CsCuZrSe3 (Cmcm) by r²SCAN+rVV10 → ΔE for loss of solid elemental Se 1.48 eV per Se atom, first-step mass loss due to Se release 10.0 %